First-principles data

At the r2SCAN ΔSCF on r2SCAN+rVV10 geometries level, a C atom (in CH2O; bonded to 2 H and O, and to Pt of the surface) of the adsorbed product of the step OMe* → H2C=O* + H* (earlier: OMe is adsorbed alone) on uncovered (111) face of platinum (surface coverage 0.94 nm⁻²) (remark: the program warned about the relaxation's electronic state; the product may have lower forms) shows a C 1s BE (vs. EF, one-point calibration to experiment) of 284.54 eV.

According to r2SCAN ΔSCF on r2SCAN+rVV10 geometries, a C atom (in C4H9S; bonded to 2 H and 2 C; 2.5 Å above the adsorbate-free surface's top heavy atom) of reacted BuSH (split into C4H9S (on Zr) and H (on O)) on clean m-ZrO2(-111) (surface coverage 0.75 nm⁻²) (remark: its lab check passed, but had no case like this; other products may be lower) has a C 1s core ionization energy (relative to the vacuum level of the surface with no adsorbate, calibrated using one experimental peak) of 289.83 eV.